LAK + Boltzmann transport with a constant mean free path gives tetragonal IrLaSi3 (I4mm) (r²SCAN geometry) (remark: the same calculation in r2SCAN missed its lab check) an apparent carrier density from the size of the mean Hall coefficient at 295 K of 3.76 ×10²² cm⁻³ and a Hall mobility at 295 K per nm of mean free path of 0.864 cm²/(V s). HSE06 on r2SCAN+rVV10 geometries predicts that a 3-layer stack of InSe in AbbA BccB CbbC stacking (sites lettered from the bottom, anions in capitals) (remark: not checked against measurements) has a calculated band gap of 1.64 eV. r2SCAN-D4/SMD//B3LYP-D4 gives the SiH2(SiH3)-SiH3 + ClO⁻ reaction in water (Si–Si bond oxidation, silicon cluster model) (3 additional explicit water molecules, 1 M etchant, stepwise oxidation) (remark: this method missed its lab check) a Gibbs energy barrier at 25 °C (largest rise from the reactants or any minimum reached first) of 52.8 kJ/mol and a log10 of the Eyring rate per bond in s⁻¹ (25 °C, 1 mol/L of etchant) of 3.5. HSE06 on r2SCAN geometries predicts that an H atom (neighbours Zn at 1.68 Å (which has 3 O), Zn at 1.72 Å (3 O); nearest O at 2.83 and 2.93 Å) at an O vacancy holding one H (charge -1; as H on metal; the missing O was bonded to 1 In and 2 Zn; nearest metals Zn at 1.9 Å, Zn at 1.9 Å, In at 2.5 Å, Zn at 3.0 Å and Ga at 3.1 Å) in amorphous oxide with a metal composition of In:Ga:Zn = 1:1:4 (remark: such values missed their lab check, which had only other elements; a learned potential made the glass; metals trap two of the electrons, and in HSE06 such forms are almost never as stable as charge +1; includes a lasting rearrangement of the glass) has a quadrupole coupling C_Q of ²H of 0.050 MHz and a field-gradient asymmetry η of 0.73. DFT-HSE06 gives a Si dangling bond (backed by three C) near the interface of SiO2 on the polar faces of 4H-SiC (0.8 Å into the 4H-SiC from interface 1, the Si face, (0001), of 4H-SiC against SiO2, total charge 0, reaction: Si-H + NH3 → Si-NH2 + H2) (remark: one path at one site in one model; the bonds that change differ from those named; not checked against measurements) an energy of the initial state relative to the neutral passivated site alone and NH3 in the gas of 0.49 eV and an energy of the final state relative to the neutral passivated site alone and NH3 in the gas of 0.67 eV. LAK on r2SCAN geometries predicts that an O atom (bonded to 4 Zn; 3.33 Å from the defect) at an O vacancy holding one H (charge -1; as H on metal; the missing O was bonded to 1 In and 3 Zn; nearest metals Zn at 1.5 Å, Zn at 1.7 Å, Zn at 1.8 Å, Zn at 2.6 Å and Zn at 2.9 Å) in amorphous In-Zn-O with In:Zn = 1:3 (remark: such values missed their lab check; a learned potential made the glass; metals trap two of the electrons, and in HSE06 such forms are almost never as stable as charge +1) has a quadrupole coupling C_Q of ¹⁷O of -1.66 MHz. HSE06 on r2SCAN geometries gives an H atom (neighbours In at 1.79 Å (which has 4 O), In at 2.14 Å (5 O); nearest O at 2.62 and 2.77 Å) at an O vacancy holding two H (charge +1; as two H on metals; the missing O was bonded to 2 In and 2 Zn; nearest metals In at 2.0 Å, In at 2.2 Å, Zn at 2.2 Å, Zn at 2.3 Å and Ga at 3.4 Å) in amorphous InGaZnO4 of low density (5.24 g/cm³) (remark: a learned potential made the glass; this form is never the stable one in HSE06) a net s spin on the atom (in its PAW sphere) of 0.001 electrons. scalar-relativistic r2SCAN gives an isolated neutral B–Sc atom pair (μ < 0 if Sc is δ−, lowest-energy electronic solution found) a dipole moment (0.1 Å apart) of 1.87 D, a dipole moment (0.125 Å apart) of 1.64 D, a dipole moment (0.15 Å apart) of 1.40 D, a dipole moment (0.2 Å apart) of 1.06 D, a dipole moment (0.25 Å apart) of 2.78 D and a dipole moment (0.3 Å apart) of 2.42 D. r2SCAN on HSE06 geometries gives Mn on Hf's site in monoclinic HfO2 (P21/c) (charge -2, spin 5/2, about C1 symmetry, nucleus: Hf with 7 O at 1.96 to 2.28 Å, 3.83 Å from the atom with the most spin) (remark: hardly checked against measurements for such a metal; the isotropic part lacks core polarization) an isotropic ¹⁷⁷Hf hyperfine coupling a of 2.30 MHz and an axial ¹⁷⁷Hf hyperfine coupling b (A∥ = a + 2b) of 0.12 MHz. ωB97M-V//ωB97X-D3(BJ) gives the SH⁻ + SbCl2 fragmentation channel in DEA to gaseous SbCl2(SH) (remark: not checked against measurements) a thermochemical threshold energy at 0 K of 0.29 eV. HSE06-D3//r2SCAN+rVV10 gives In(NMe2)3 adsorbed on hydroxylated wurtzite ZnO(0001), with 5.6 bridging OH per nm² (undissociated, 0.92 molecules/nm²) (remark: not checked against measurements; the slab has an unscreened polarization field; counts from the monomer, though the vapour can be largely dimers; a bond of the surface opens) an adsorption energy (negative if bound) of -3.88 eV. ωB97M-V//ωB97X-D3(BJ) gives the gas-phase ion-pair formation e⁻ + TaF5(PH3) → TaF5⁻ + PH3⁺ + e⁻ (remark: not checked against measurements) a thermochemical threshold energy at 0 K of 9.20 eV. transition-state theory on rev-vdW-DF2//r2SCAN+rVV10 predicts that the reaction O-H* + AlMe2(OiPr) → O-AlMe2* + iPrOH (AlMe2(OiPr) = isopropoxodimethylaluminium) at a full inhibitor layer of acetic acid (bound by AcOH + OH* → C2H3O2* + H2O; 5.4 per nm²) on amorphous Al2O3 surface bearing 7.2 OH groups per nm² (1.11 nm² surface unit cell, gas-phase pressure of 10 Pa) (remark: not checked against measurements; one patch of a glass that a learned potential made; the reference layer relaxed to a lower form; the slab has a lower form; with estimated vibrations) has a Arrhenius activation energy of the reaction from the adsorbed state (250 °C) of 2.63 eV, a log10 of the rate constant of the reaction from the adsorbed state in s⁻¹ (250 °C) of -12.3, a log10 of the reverse rate constant in s⁻¹ (250 °C) of 7.3 and a log10 of the reaction probability per collision (250 °C) of -23.5. DFT-HSE06 gives the N-Mg pair (NO–MgSi) in α-quartz O2Si (P3221) (charge +2, spin 1/2, about C1 symmetry, nucleus: O with 1 N at 1.47 Å, 1 Si at 1.70 Å and 1 Mg at 2.00 Å, 1.47 Å from the atom with the most spin) a net p spin on the atom (in its PAW sphere) of 0.033 electrons. r2SCAN+rVV10 gives Ni adatom on a free-standing 1T-PtS2 monolayer with a nearest-neighbour S divacancy across the layer, one vacancy in the top and one in the bottom face (transition state for permeation through the layer) a distance from the sheet's mid-plane of 1.59 Å, a Bader charge of Ni of 0.56 e, a Hirshfeld moment of Ni of 1.06 μB, a net spin moment of 2 μB, a shortest Ni-Pt distance of 2.41 Å and a shortest Ni-S distance of 2.46 Å. r2SCAN + Boltzmann transport with a constant relaxation time predicts that Sc4NCl6 (Pbam) (r2SCAN structure, axes c < a < b) (remark: this method missed its lab check on Hall coefficients for a constant mean free path; so anisotropic that a polycrystal's value can lie far from the mean; numerically unsure, as it hardly conducts in one direction) has an ordinary weak-field Hall coefficient at 295 K (negative if electron-like) (field along a) of -32.1 ×10⁻¹⁰ m³/C, an ordinary weak-field Hall coefficient at 295 K (negative if electron-like) (field along b) of -32.0 ×10⁻¹⁰ m³/C, an ordinary weak-field Hall coefficient at 295 K (negative if electron-like) (field along c) of 91.0 ×10⁻¹⁰ m³/C and an ordinary weak-field Hall coefficient at 295 K (negative if electron-like) (averaged over directions) of 8.96 ×10⁻¹⁰ m³/C.